Calculated properties

| crystal | system | theory | remark | result |
|---|---|---|---|---|
| O-vacancy defect in amorphous Ga2O3 | structure 5, 180 atoms per cell | r²SCAN + transition-state theory | a learned potential made the glass; not checked against measurements | log10 D_eff [cm²/s] (T = 100 °C, EF = CBM, trapping at q = 0) -26.1; log10 D_eff [cm²/s] (T = 200 °C, EF = CBM, trapping at q = 0) -20.5; log10 D_eff [cm²/s] (T = 300 °C, EF = CBM, trapping at q = 0) -16.9; log10 D_eff [cm²/s] (T = 400 °C, EF = CBM, trapping at q = 0) -14.4 |
| interstitial H in a non-crystalline In-Ga-Zn mixed oxide (In:Ga:Zn = 1:4:1 by moles of metal) | structure 5, 174 atoms per cell | r²SCAN + transition-state theory | a learned potential made the glass; the activation energy is too high, to judge by measurements | log10 D_eff [cm²/s] (T = 300 °C, EF = CBM, trapping at q = -1) -13.0 |
| an O vacancy in amorphous In-Ga-Zn oxide (In:Ga:Zn = 3:1:1) | 168-atom sample no. 6 | HSE06 + transition-state theory with r²SCAN prefactors | a learned potential made the glass; not checked against measurements | log₁₀(D / cm² s⁻¹) in charge state +2 at 100 °C -22.8 |
| interstitial H in amorphous In-Ga-Zn oxide (In:Ga:Zn = 10:1:1) | 177-atom sample no. 6 | HISS + transition-state theory with r²SCAN prefactors | a learned potential made the glass; the activation energy is too high, to judge by measurements | log₁₀(D / cm² s⁻¹) in charge state +1 at 100 °C -18.7; log₁₀(D / cm² s⁻¹) in charge state +1 at 200 °C -14.8; log₁₀(D / cm² s⁻¹) in charge state +1 at 300 °C -12.3; log₁₀(D / cm² s⁻¹) in charge state +1 at 400 °C -10.6 |
| interstitial H in a non-crystalline In-Ga-Sn mixed oxide (In:Ga:Sn = 4:1:1 by moles of metal) | structure 5, 155 atoms per cell | HSE06 (relaxed in HSE06) + transition-state theory with r²SCAN prefactors | a learned potential made the glass; the activation energy is too high, to judge by measurements on In-Ga-Zn oxides | log₁₀(D / cm² s⁻¹) in charge state +1 at 100 °C -20.3; log₁₀(D / cm² s⁻¹) in charge state +1 at 200 °C -16.3; log₁₀(D / cm² s⁻¹) in charge state +1 at 300 °C -13.6; log₁₀(D / cm² s⁻¹) in charge state +1 at 400 °C -11.7 |
| H interstitial in an amorphous Sn-Zn mixed oxide (Sn:Zn = 1:2 by moles of metal) | averaged across samples | HISS + transition-state theory with r²SCAN prefactors | a learned potential made the glass; the activation energy is too high, to judge by measurements on In-Ga-Zn oxides | log₁₀(D / cm² s⁻¹) in charge state +1 at 100 °C -18.3; log₁₀(D / cm² s⁻¹) in charge state +1 at 200 °C -14.7; log₁₀(D / cm² s⁻¹) in charge state +1 at 300 °C -12.4; log₁₀(D / cm² s⁻¹) in charge state +1 at 400 °C -10.7 |
| V_O in a-In-Ga-O (In:Ga = 1:2) | averaged across samples | DD-PBE0 + transition-state theory with r²SCAN prefactors | a learned potential made the glass; not checked against measurements | log₁₀(D / cm² s⁻¹) in charge state +2 at 100 °C -22.0 |
| H interstitial in an amorphous In-Zn mixed oxide (In:Zn = 1:3 by moles of metal) | structure 4, 153 atoms per cell | HISS + transition-state theory with r²SCAN prefactors | a learned potential made the glass; the activation energy is too high, to judge by measurements | log₁₀(D / cm² s⁻¹) in charge state +1 at 100 °C -15.3 |